{"formula": "As2 Mn1 O6", "sg": "P-31m, no. 162", "xc": "r2SCAN+U", "K0 [GPa]": 153}